{"compound": "monoclinic zirconium dioxide", "space_group": "P2₁/c", "system": "yttrium–fluorine complex (Y_Zr–F_O), charge +1, spin 1/2, on the O site with 3 Zr at a mean 2.09 Å, about C1 symmetry, nucleus: Zr with 7 O at 2.07 to 2.19 Å, 2.16 Å from the atom with the most spin", "method": "DD-PBE0 on HSE06 geometries", "C_Q(⁹¹Zr) [MHz]": -20.6, "Voronoi spin population of the atom [electrons]": -0.018}
{"compound": "HZO", "space_group": "Pc", "system": "fluorine–fluorine complex (F_O–F_O), polar orthorhombic phase, Hf and Zr in alternate (001) planes, charge +1, spin 1/2, on the O site with 1 Hf and 2 Zr at a mean 2.11 Å and the O site with 2 Hf and 1 Zr at a mean 2.11 Å, about C1 symmetry, nucleus: Zr with 7 O at 2.06 to 2.26 Å, 3.42 Å from the atom with the most spin", "method": "PBEsol on HSE06 geometries", "remark": "not checked against measurements; this charge is never the stable one", "C_Q(⁹¹Zr) [MHz]": -21.7}